Computed values

DFT-r2SCAN run on CaCu2P2 (I4/mmm), after r2SCAN structural relaxation finished: Sharvin conductance per unit area through the (001) plane = 0.268 ×10¹⁵ S/m², Sharvin conductance per unit area through the (100) plane = 0.234 ×10¹⁵ S/m², Sharvin conductance per unit area through the (110) plane = 0.238 ×10¹⁵ S/m², Sharvin conductance per unit area through the (101) plane = 0.241 ×10¹⁵ S/m², Sharvin conductance per unit area through the (111) plane = 0.244 ×10¹⁵ S/m²
HSE06 on r2SCAN geometries run on H-terminated Si(111) (one H per surface Si atom), recoil ejection of SiH from the surface, surface-normal impulse toward the vacuum on all of SiH, linked to the slab by 3 Si–Si bonds, its Si located 1.50 Å below the uppermost atom, 1.15 nm² cell at 0 K (remark: the same calculation in r2SCAN missed its lab check on differences between elements' cohesive energies) finished: frozen-fragment dissociation energy for loss of neutral SiH = 7.10 eV
HSE06-D3(BJ)//r2SCAN+rVV10 run on (11-20) face of alpha-AlF3, reaction Al(hfac)2* + F* + Hhfac(g) → Al(hfac)3* + HF(g) at a top Al atom (originally bonded to 5 F), lateral cell area of 1.39 nm² (remark: not checked against measurements; a state may be metastable) finished: ligand uptake energy (negative = exothermic) = 1.59 eV
HISS run on O-site vacancy in amorphous quaternary In–Ga–Zn–O, In:Ga:Zn = 3:2:1, simulation cell of 174 atoms, sample ID 8 (remark: a learned potential made the glass; not checked against measurements) finished: thermodynamic (+2/0) level measured downwards from the conduction band minimum, with the site optimized separately for each charge state = 0.26 eV
r2SCAN-D4/SMD//B3LYP-D4 with no outer waters run on the aqueous conversion of [Ru(HO2)2(OH)2(H2O)2] (octahedral, triplet, ligand bound by 2 O, protonated at O ×2) to [Ru(HO2)2(OH)2(H2O)2] (octahedral, singlet, ligand bound by 2 O, protonated at O ×2), ligand, in any protonation state: peroxide (remark: not checked against measurements) finished: ΔG⦵ at 25 °C = 0.5 kJ mol⁻¹
ωB97M-V//ωB97X-D3(BJ) run on gaseous HfMe4, name: tetramethylhafnium (remark: not checked against measurements) finished: VIE = 9.54 eV, adiabatic ionisation potential (AIP) = 8.79 eV
HSE06-D3(BJ)//r2SCAN+rVV10 run on amorphous Si2N2O with 1.7 NH2, 3.4 OH and 3.4 NH per nm², reaction NH2* + H2O2 → OOH* + NH3 (surface group's replacement), 1.18 nm² slab cell (remark: not checked against measurements; one patch of a glass that a learned potential made) finished: E_ads before reaction (negative = bound) = -0.71 eV, reaction energy at the most stable site found, from separated reactants to separated products = -0.50 eV
r2SCAN ΔSCF on r2SCAN+rVV10 geometries run on adsorbate-free Cu(111), surface Cu atom (bonded to 9 Cu, and to Mo of the adsorbate; 0.2 Å below the adsorbate-free surface's top heavy atom) beside the adsorbed product of the step MoCl5 → MoCl4* + Cl*, surface coverage 1.14 nm⁻² (remark: its lab check passed, but had no case like this; the product may have lower forms) finished: Fermi-referenced Cu 2p3/2 XPS binding energy calibrated to a single measured peak = 932.95 eV, Cu 2p3/2 core-level shift with respect to the substrate line = 0.15 eV, Cu 2p3/2 initial-state shift vs. the substrate line = 0.21 eV, final-state term of ΔEB(Cu 2p3/2) relative to the substrate peak = -0.06 eV
r2SCAN with HSE06 band edges run on hafnium zirconate (P-1), interstitial Fe, chemically ordered alloy, elemental reservoirs (Δμi = 0 for all species) (remark: a lower state may be missing; not checked against measurements) finished: E_form (EF at midgap) = 1.83 eV, equilibrium charge state for a mid-gap Fermi level = 2 e
r2SCAN ΔSCF on r2SCAN+rVV10 geometries run on bare (0001)-oriented β-Si3N4 surface, O atom (bonded to O, and to N of the surface) of intact adsorbed O2, surface coverage 0.67 nm⁻² (remark: not checked against measurements; the surface is metastable, as it has a lower form; at best metastable, as a reacted form is lower; less sure, as electrons probably drifted into a level that the hole pulls down) finished: XPS chemical shift of O 1s vs. O bonded to 2 H in H2O(g) = -0.37 eV, O 1s final-state shift (screening part only) vs. O bonded to 2 H in H2O(g) = -4.28 eV
r2SCAN+rVV10 on rescaled rev-vdW-DF2 geometries run on single Sn dopant replacing a host atom 4.2 Å under the Ru(0001) surface (remark: the same calculation in rev-vdW-DF2 missed its lab check on pure metals) finished: ΔE_sub for host + α-Sn(s) → Sn-substituted host + Ru(s) = 0.73 eV
DFT-r2SCAN run on a-In–Ga–Zn–O with cation ratio In:Ga:Zn = 1:3:6, Zn atom (bonded to 4 O; 3.05 Å from the defect) at interstitial H (charge -1; as a hydroxyl; nearest metals Zn at 2.5 Å, Zn at 2.5 Å, Zn at 2.6 Å, Zn at 2.8 Å and Zn at 3.0 Å) (remark: such values missed their lab check; a learned potential made the glass; it may ionize in a larger cell; metals trap two of the electrons, and in HSE06 such forms are almost never as stable as charge +1) finished: ⁶⁷Zn C_Q = -22.7 MHz, EFG asymmetry parameter η = 0.78
LAK on r2SCAN geometries run on low-density non-crystalline InGaZnO4 (mass density 4.75 g/cm³), In atom (bonded to 6 O at 2.02 to 2.57 Å), defect-free, melt-quenched sample 3 (remark: such values missed their lab check, which had only other elements; a learned potential made the glass) finished: QCC C_Q for In-115 = -227 MHz
r2SCAN+rVV10 run on wurtzite-type AlN with calcium substituted on 25% and hafnium on 25% of the cation sites, zero external stress, random alloy modelled by one Al24Ca12Hf12N48 SQS finished: average Born effective charge of N perpendicular to the c axis = -2.76 e, mean c-axis Born effective charge of N = -2.91 e
r2SCAN-D4//PBE0-D3(BJ) run on the gas-phase reaction Li(OEt) → Li + OEt (remark: not checked against measurements) finished: reaction enthalpy for bond cleavage at 298 K = 347.8 kJ mol⁻¹
ωB97M-V//ωB97X-D3(BJ) run on the gas-phase dissociation OCH2CF3⁻ → CF3CH2⁻ + O, parent molecule: 2,2,2-trifluoroethoxyl radical (remark: not checked against measurements) finished: ΔE of dissociation at 0 K = 4.92 eV
ωB97M-V//ωB97X-D3(BJ) run on fragmentation of an isolated GeF2(OH) molecule into GeF2⁻ and OH upon electron attachment (remark: not checked against measurements) finished: thermodynamic threshold energy at 0 K = 1.12 eV
r2SCAN+rVV10 run on amorphous SiO2 with 4.1 OH per nm², inhibitor layer of butanethiol (bound by BuSH + OH* → C4H9S* + H2O), 1.45 nm² cell, 0.7 molecules per nm² (remark: one patch of a glass that a learned potential made; the slab has a lower form; this layer may not form) finished: highest occupied state of the slab referenced to the vacuum level = -6.72 eV, E_LUMO of the slab relative to E_vac = -2.07 eV
RPBE on rescaled r2SCAN geometries run on rhodium monosilicide (Pnma), freestanding NW (wire axis ∥ [100], D = 0.43 nm), 6 atoms/cell, cell formula Rh3Si3 (remark: this method missed its lab check on elements' work functions; partly reconstructed from the ideal cut) finished: electron work function = 3.84 eV
RPBE//rev-vdW-DF2 run on CoH(PF2)* on Al/Co-terminated CoAl(110) (remark: the same calculation in rev-vdW-DF2 missed its lab check; some starts fell apart, so it may be short-lived) finished: formation energy relative to Co(s), HF(g), PH3(g) and H2(g) = -1.29 eV
DFT-r2SCAN run on a-In–Ga–Zn–O with cation ratio In:Ga:Zn = 2:2:1, O atom (bonded to 2 Ga and 1 Zn; 1.70 Å from the defect) at interstitial H (charge +1; as a hydroxyl; nearest metals Zn at 2.3 Å, Zn at 2.5 Å, In at 2.7 Å, Ga at 2.9 Å and Ga at 3.0 Å) (remark: such values missed their lab check; a learned potential made the glass; includes a lasting rearrangement of the glass) finished: C_Q(¹⁷O) = -3.59 MHz, EFG asymmetry parameter η = 0.88
ωB97M-V//ωB97X-D3(BJ) run on gas-phase dissociation GaMe(OMe)2⁻ → Ga(OMe)2 + CH3⁻ (remark: not checked against measurements) finished: ΔE of dissociation at 0 K = 3.49 eV
PBEsol on HSE06 geometries run on rutile TiO2 (P42/mnm), W on Ti's site, charge +1, spin 1/2, about D2h symmetry, nucleus: W with 6 O at 1.91 to 1.98 Å, part of the defect and with the most spin (remark: transition-metal guests' couplings missed their lab check; the orbital term is left out, and may be large; the isotropic part lacks core polarization) finished: anisotropic ¹⁸³W hyperfine coupling constant b (A∥ = a + 2b) = -17.6 MHz
B2GP-PLYP-D3(BJ)//ωB97X-D3(BJ) run on the gas-phase dissociative ionization e⁻ + CrO3 → CrO2 + O⁺ + 2 e⁻ (remark: not checked against measurements; the double hybrid and the other functionals disagree; spin-contaminated) finished: thermodynamic threshold energy at 0 K = 19.51 eV
ωB97M-V without VV10//ωB97X-D3(BJ) run on gaseous Ir(MeCp), name: (methylcyclopentadienyl)iridium finished: μ = 1.37 D
B3LYP-D4/C-PCM with no outer waters run on VO2(H3SiO4)(OH)⁻ (aq), tetrahedral, singlet, ligand bound by 1 O, protonated at O ×3; ligand, in any protonation state: silicate finished: length of the vanadium–oxygen bond to the ligand = 1.835 angstrom, shortest bond length from V to oxo = 1.624 Å, longest bond length from V to oxo = 1.635 Å, d(V–OH) = 1.816 angstrom
r2SCAN with semicore states run on amorphous In-Ga oxide (In:Ga = 3:1), Ga atom (bonded to 4 O at 1.82 to 1.89 Å), defect-free, quenched sample 4 (remark: such values missed their lab check; a learned potential made the glass) finished: nuclear quadrupole coupling constant C_Q of ⁷¹Ga = 21.1 MHz
DFT-PBEsol run on the Ir vacancy on fcc Ir(110), in a larger cell of 160 sites, ideal cut (remark: not checked against measurements) finished: formation energy relative to the bulk = 0.61 eV
LC-ωPBE-D3(BJ)/SMD//B3LYP-D4 run on HF-mediated hydrolytic cleavage of the Si–Si bond of the silicon model cluster SiH(SiH3)2-SiH3 in water, direct reaction in 1 M etchant without forming an adduct, 3 extra explicit solvent waters (remark: this method missed its lab check) finished: Gibbs free energy barrier at 25 °C (largest rise from the reactants or any preceding minimum) = 162.9 kJ mol⁻¹, lg(k/s⁻¹) per bond from Eyring theory at 25 °C and c(etchant) = 1 mol/L = -15.7
ωB97X-D3(BJ) run on gas-phase reaction between IrCl(CO)3 and SiCl2 yielding the insertion product Ir(SiCl3)(CO)3 finished: ΔrS(298 K, 1 bar) = -176.0 J/(mol K), zero-point energy difference (products minus reactants) = 5.3 kJ mol⁻¹
B2GP-PLYP-D3(BJ)//ωB97X-D3(BJ) run on dissociative attachment process e + Co(O)H → H + CoO⁻ in the gas phase (remark: not checked against measurements; a ground state's spin is unsure) finished: thermodynamic threshold energy at 0 K = 1.17 eV
DFT-r2SCAN run on rutile SnO2 (P42/mnm), W on Sn's site, net spin 0 μB at charge +2 and 1 μB at charge +1 (remark: such energies were too low in their lab check) finished: vertical defect-to-conduction-band transition energy, initial charge +1 = 1.26 eV, vertical PL energy, valence band hole captured by the defect at q = +1 = 0.51 eV